Computed values

Crystal, Space group, Method, ΔH_f [eV per atom]
Cu₂HgS₄Ti, I4̄2m, GAM, -0.38